First-principles data

Calculations on ordered MgSe0.25S0.25Te0.5 (Pm, monoclinic) with rSCAN (remark: doubtful) yield a directionally averaged hole effective mass (harmonic mean) of 0.548 m₀.

With MACE-MPA-0 (machine-learned potential), we obtain for ordered Mg0.25Zn0.75SiN2 (P1, triclinic) an enthalpy of formation of -0.94 eV/atom.

Calculations on ordered Si0.5Ge0.25Sn0.25 (11-20) (R3m, rhombohedral) (6.2 Å film, hydrogen-capped) with GGA-PBEsol yield an EA of 3.42 eV.

Calculations on a lead substitutional on aluminum (site 1 of 2) in yttrium titanium aluminum oxide YTiAl2O6 (R3, rhombohedral) (12.5% Pb) with r²SCAN (remark: doubtful) yield a net spin magnetic moment per cell of 3 μB.

With GGA-PBE, we obtain for ordered Sc0.5Ga0.5N (11-20) (P3m1, trigonal) (6.8 Å film) an EA of 2.51 eV.

With PBE+D3(BJ), we obtain for Ga6PAs5 (010) (Cm, monoclinic) (12.1 Å film) an ionisation energy of 4.96 eV.

Calculations on ordered Sc2In0.5Ga0.5 (P-6m2, hexagonal) with GGA-PBEsol (remark: doubtful: it includes the strain energy of another functional's geometry) yield an enthalpy of formation of -0.46 eV/atom.

With PBE+D3(BJ), we obtain for a nickel substitutional on copper in Cu-Al compound CuAl2 (I4/mmm, tetragonal) (1 in 9) a near-Fermi-level density of states (DOS, window half-width ≈ 0.4 eV) of 0.351 states/eV per atom.